Q: What does SG4 give for Cd2Si2PAs3 (C2)?
A: The G_VRH is 32.45 GPa, the Young's modulus E in the Hill approximation is 84.66 GPa, the Poisson's ratio ν_H in the Hill approximation is 0.304, the speed of sound (longitudinal, polycrystalline) is 4.864 km/s, the S-wave velocity of the polycrystalline material is 2.579 km/s and the Debye temperature Θ_D from the average sound velocity is 302.5 K.

Q: What does PET-OMAD-S (machine-learned potential) give for Zr2InZn6 (P6/mmm)?
A: The lowest optical-branch frequency at the BZ center (negative for an imaginary mode) is 70.39 cm-1.